Within SG4, monoclinic YAu6Al [C2/m, monoclinic] is found to have a theoretical E_gap of 0.0 eV.

Within PBEsol, the orthorhombic Sc2HfPd3Ge3 (110) surface [Amm2, orthorhombic] (film thickness 5.5 Å) is found to have a theoretical E_gap of 0.0 eV.

Within GW (G₀W₀@r2SCAN), triclinic Na2Li4W3O12 [P-1, triclinic] (remark: doubtful: the k-mesh, or the interpolation on it, may be too coarse) is found to have a theoretical E_gap of 7.2 eV.

Within GW (G₀W₀@PBEsol), Zn5S3Se2 [C2] is found to have a theoretical E_gap of 3.0 eV.